{"compound": "As2Os3S4", "space_group": "P21, No. 4", "method": "r2SCAN", "energy of the cheapest swap of two unlike atoms [eV]": 5.16}